DFT results

We ran PET-OMat-S (machine-learned potential) on tetragonal PdCoLa2Ge2N2 [P-4m2] and found that its alloy formation enthalpy from the P4/nmm parent compounds LaPdGeN and LaCoGeN is 19.98 meV atom⁻¹. When an yttrium atom occupying a scandium lattice site in a sheet of ScI3 (1 of 8 replaced) is calculated with HSE06, the lattice parameter along the a axis is 7.354 angstrom, the vertical distance between the top and bottom atoms is 3.467 angstrom, the mean dopant-site bond length (CN = 6) is 3.018 angstrom and the areal strain based on area per atom is 1.284 %. We ran r2SCAN+D3(BJ) on an arsenic atom occupying a magnesium lattice site in cubic MgO2 (1 of 16 replaced) and found that its total spin moment m_s of the cell is 1 μ_B. We ran TM on RuSbAs [P21/c] (remark: doubtful: the gap is so narrow that the bands may be inverted) and found that its conduction-band effective mass is 0.74 m_e. When tetragonal Sn2Ir2Ca [P4/nmm] is calculated with HSE06, the electronic DOS in a window of about ±0.4 eV centered on the Fermi energy is 0.376 states/eV per atom. When a 2D form of trigonal AgScP2Se6 [P-31c] (1L nanosheet) is calculated with r2SCAN+D3(BJ), the electron affinity is 4.00 eV. We ran HSE06 on a titanium atom occupying an indium lattice site in A15 InNb3 (1 of 8 replaced) and found that its ΔE_sub is -0.50 eV. We ran HLE17 on the (11-20) rhombohedral Ag2PdBa surface [R-3m] (t_film = 6.9 Å) and found that its electronic DOS in a window of about ±0.2 eV centered on the Fermi energy is 0.631 states/eV per atom. When TiTaW4 [Cmmm] is calculated with LDA, the calculated bandgap energy is 0.00 eV. We ran BLYP on the (100) orthorhombic Ni3Sr2 surface [Immm] (t_film = 8.4 Å) and found that its electronic DOS in a window of about ±0.2 eV centered on the Fermi energy is 1.181 states/eV per atom. When Ga3Al3N4P2 [P3m1] is calculated with SG4, the electronic DOS in a window of about ±0.4 eV centered on the Fermi energy is 0.068 states/eV per atom. We ran r2SCAN on tetragonal Ga4Al2FeY2 [I4/mmm] and found that its element-resolved orbital moment for the most magnetic element is 0.061 μ_B, its alloy formation enthalpy from the Fm-3m parent compounds Y2FeGa6 and Y2FeAl6 is -0.198 meV atom⁻¹ and its ν (Hill average) is 0.351. We ran r2SCAN+SOC on a zinc atom occupying a copper lattice site (8-fold site) in orthorhombic Ga2Cu3Y [Cmmm] (1 of 18 replaced) and found that its electronic DOS in a window of about ±0.4 eV centered on the Fermi energy is 0.333 states/eV per atom. When the (010) surface of Ca2AgGaN [P21/m] (5.4 Å film) is calculated with r2SCAN, the mean NN distance is 2.233 angstrom, the film thickness (nucleus to nucleus) is 4.117 angstrom and the closest atom–atom distance is 1.861 angstrom. When a thallium atom occupying an indium lattice site in tetragonal Ga3InMg4Ba2 [P-4m2] (1 of 4 replaced) is calculated with HISS, the electronic DOS in a window of about ±0.4 eV centered on the Fermi energy is 0.511 states/eV per atom. When Mn substituting for Mg (site 2 of 3) in Mg5Sb [Cmmm] (1 in 30) is calculated with r2SCAN, the ΔE_sub is 0.24 eV. We ran optPBE-vdW on tetragonal CuPt5W4 [P4/mmm] (remark: doubtful: it includes the strain energy of another functional's geometry) and found that its formation enthalpy is -0.18 eV atom⁻¹. We ran r2SCAN+rVV10+SOC on a bismuth atom occupying a tellurium lattice site (site 1 of 2) in monoclinic Y4SiGeTe2 [P2/m] (1 of 8 replaced) (remark: doubtful: it includes the strain energy of another functional's geometry) and found that its ΔE_sub is 1.81 eV. When a neutral calcium vacancy defect (next to 12 Al, 1 Ca and 3 La) in rhombohedral Al8LaCa3 [R3m] (48 atoms per supercell) is calculated with r2SCAN-L, the electronic DOS in a window of about ±0.4 eV centered on the Fermi energy is 0.520 states/eV per atom. When the (010) orthorhombic HgCd4S3Se2 surface [Imm2] (t_film = 10.5 Å) is calculated with HSE06, the calculated bandgap energy is 2.01 eV. We ran r2SCAN on a hafnium atom occupying a titanium lattice site in monoclinic PdCo2Ti8Sb4 [C2] (1 of 16 replaced) and found that its electronic DOS in a window of about ±0.4 eV centered on the Fermi energy is 0.846 states/eV per atom. When the (100) tetragonal AuRh2La2 surface [P4/mbm] (t_film = 7.4 Å) is calculated with r2SCAN, the work function φ is 2.50 eV. When the (110) tetragonal CoRu3WSi5 surface [P4mm] (t_film = 8.2 Å) is calculated with PET-OMat-S (machine-learned potential), the surface energy σ is 1.27 J/m^2. When the (10-10) hexagonal PdBaO3 surface [P6_3mc] (t_film = 9.8 Å) is calculated with r2SCAN, the electron affinity is 2.20 eV. We ran r2SCAN on trigonal SnGeTe3 [P-31m] and found that its electronic DOS in a window of about ±0.4 eV centered on the Fermi energy is 0.321 states/eV per atom. When monoclinic Ga2Au3Pd3Sr2 [C2/m] is calculated with r2SCAN, the mean shortest distance from Au to any other atom is 2.527 angstrom and the mean shortest distance from Pd to any other atom is 2.504 angstrom. When a neutral gold vacancy defect in tetragonal AuPt6Rh [P4/mmm] (32 atoms per supercell) is calculated with r2SCAN, the average displacement of first-nearest-neighbor atoms away from the defect site is -0.080 angstrom and the maximum host-atom displacement is 0.101 angstrom. When monoclinic Ta3Zr5C4 [Cm] is calculated with MS-PBEl, the formation enthalpy is -0.59 eV atom⁻¹. We ran PBEsol on a zirconium atom occupying a scandium lattice site in tetragonal ScSrSb [I4/mmm] (1 of 10 replaced) and found that its electronic DOS in a window of about ±0.4 eV centered on the Fermi energy is 1.098 states/eV per atom. When monoclinic SnSi2 [P2/m] is calculated with HSE06, the calculated largest energy gap near the Fermi level is 0.475 eV and the calculated highest occupied to lowest unoccupied eigenvalue gap is 0.475 eV. We ran MACE-MPA-0 (machine-learned potential) on a neutral In vacancy (site 2 of 5) in In5Ga2P3As4 [Cm] (42-atom cell, from the pure elements) and found that its E_f is 2.35 eV. We ran PBEsol on a carbon atom occupying a nitrogen lattice site in tetragonal Ni2PdFeN [P4/mmm] (1 of 6 replaced) and found that its electronic DOS in a window of about ±0.4 eV centered on the Fermi energy is 1.002 states/eV per atom, its DOS spin polarization near E_F is -40.31 %, its total spin moment m_s of the cell is 22.62 μ_B and its largest single-site spin moment (m_max) is 2.557 μ_B.